| compound | functional | remark | result |
|---|---|---|---|
| amorphous 54La$_2$O$_3$·46Ta$_2$O$_5$ | r2SCAN+rVV10 | a learned potential made the glass | density 7.166 g/cm³; Young's modulus 90.986 GPa; mean coordination of the cations 6.578; mean bond length 2.285 Å; formation energy -3.484 eV/atom |
| amorphous Zn51In33Mg16 oxide | r2SCAN+rVV10 | a learned potential made the glass | density 5.65 g/cm³ |
| amorphous Si$_{0.61}$Sr$_{0.39}$O$_{1.294}$N$_{0.211}$ | r2SCAN+rVV10 | a learned potential made the glass | density 3.482 g/cm³; Young's modulus 81.106 GPa; mean coordination of the cations 5.160; mean bond length 2.154 Å; formation energy -2.882 eV/atom |
| amorphous Co$_{44}$Fe$_{20}$Si$_{19}$B$_{17}$ | r²SCAN | a learned potential made the glass | density 7.236 g/cm³; mean coordination 11.865; mean bond length 2.430 Å; formation energy -0.118 eV/atom |